La8GeSe7 (Fm-3m, cubic) / r²SCAN+rVV10 / Ge 4p-band center vs. EF (occupied states) -1.71 eV / number of 4p electrons per selenium atom in filled states 4.5 / Se 4p-band center vs. EF (occupied states) -4.38 eV
Nd2Ni12P7 (P-6) / r2SCAN / first-neighbor distance r(Ni–P) 2.13 Å / first-neighbor distance r(Nd–P) 2.91 Å